Calculated properties

At the HISS level, TlSbF₄ in C2, No. 5 ((001)-plane biaxial strain: +2%, cell clamped out of plane) shows a calculated lowest direct band-gap energy E_dir of 5.890 eV.